* pristine Ru(0001), reaction [CH3O3S]* + Ru(tmm)(CO)3 → [CH3O3S]Ru(tmm)(CO)2* + CO (Ru(tmm)(CO)3 = tricarbonyl(trimethylenemethane)ruthenium) at a full inhibitor layer of methanesulfonic acid (bound by MeSO3H → CH3SO3* + ½ H2; 5.7 per nm²), cell footprint 1.57 nm², gas pressure set to 10 Pa: transition-state theory on rev-vdW-DF2//r2SCAN+rVV10 (remark: not checked against measurements; a product has no bond to the surface, and might desorb; an unconfirmed saddle; with estimated vibrations) base-10 logarithm of the per-site net rate in s⁻¹ at 150 °C, assuming no competing reactions -16.3, base-10 logarithm of the per-site net rate in s⁻¹ at 250 °C, assuming no competing reactions -13.4, base-10 logarithm of the per-site net rate in s⁻¹ at 350 °C, assuming no competing reactions -11.4
* amorphous SiO2 with 4.1 OH per nm², reaction O-H* + MoCl5 → O-MoCl4* + HCl at a full inhibitor layer of trimethoxy(phenyl)silane (bound by SiPh(OMe)3 + H* → SiC8H11O2* + CH4O; 2.1 per nm²), less one molecule per cell,, 1.45 nm² cell, gas at 10 Pa: transition-state theory on optB88-vdW//r2SCAN+rVV10 (remark: not checked against measurements; one patch of a glass that a learned potential made; the reference layer relaxed to a lower form; the slab has a lower form; with estimated vibrations) base-10 logarithm of the per-site net rate in s⁻¹ at 250 °C, assuming no competing reactions 1.0, base-10 logarithm of the per-site net rate in s⁻¹ at 400 °C, assuming no competing reactions 0.7, base-10 logarithm of the per-site net rate in s⁻¹ at 550 °C, assuming no competing reactions 0.5
* amorphous Si3N4 with 4.3×10¹⁴ cm⁻² NH2 and 4.3×10¹⁴ cm⁻² NH, reaction [CHO2]* + Ru(tmm)(CO)3 → [CHO2]Ru(tmm)(CO)2* + CO (Ru(tmm)(CO)3 = tricarbonyl(trimethylenemethane)ruthenium) at a full inhibitor layer of HCOOH (bound by HCOOH + NH2* → CHO2* + NH3; 4.3 per nm²), less one molecule per cell,, cell footprint 1.16 nm², gas pressure set to 10 Pa: transition-state theory on ωB97M-V//r2SCAN+rVV10 (remark: not checked against measurements; its edge-sharing tetrahedra may be unusually reactive; one patch of a glass that a learned potential made; the slab has a lower form; with estimated vibrations) base-10 logarithm of the per-site net rate in s⁻¹ at 150 °C, assuming no competing reactions -11.7, base-10 logarithm of the per-site net rate in s⁻¹ at 250 °C, assuming no competing reactions -9.5, base-10 logarithm of the per-site net rate in s⁻¹ at 350 °C, assuming no competing reactions -8.0
* pristine W(110), reaction AlMe3 → C3H8Al* + H* (by C-H scission; AlMe3 = trimethylaluminium) at a full inhibitor layer of acetic acid (bound by AcOH → C2H3O2* + ½ H2; 7.4 per nm²), less one molecule per cell,, cell footprint 1.48 nm², gas pressure set to 10 Pa: transition-state theory on optB88-vdW//r2SCAN+rVV10 (remark: not checked against measurements; assumes that the H is carried off; the inhibitors move aside, over an unknown barrier; with estimated vibrations) base-10 logarithm of the per-site net rate in s⁻¹ at 150 °C, assuming no competing reactions -8.8, base-10 logarithm of the per-site net rate in s⁻¹ at 250 °C, assuming no competing reactions -7.5, base-10 logarithm of the per-site net rate in s⁻¹ at 350 °C, assuming no competing reactions -6.6
* a-Al2O3 with a surface OH coverage of 7.2 per nm², reaction O-H* + Mo(MeCp)(CO)2(NO) → O-Mo(CO)2(NO)* + MeCpH (Mo(MeCp)(CO)2(NO) = dicarbonyl(methylcyclopentadienyl)(nitrosyl)molybdenum) at a full inhibitor layer of acetic acid (bound by AcOH + OH* → C2H3O2* + H2O; 5.4 per nm²), less one molecule per cell,, cell footprint 1.11 nm², gas pressure set to 10 Pa: transition-state theory on r2SCAN+rVV10 (remark: not checked against measurements; a higher saddle may lie on the way; an unconfirmed saddle; one patch of a glass that a learned potential made; the reference layer relaxed to a lower form; the slab has a lower form; with estimated vibrations) base-10 logarithm of the per-site net rate in s⁻¹ at 150 °C, assuming no competing reactions -25.1, base-10 logarithm of the per-site net rate in s⁻¹ at 250 °C, assuming no competing reactions -20.7, base-10 logarithm of the per-site net rate in s⁻¹ at 350 °C, assuming no competing reactions -17.8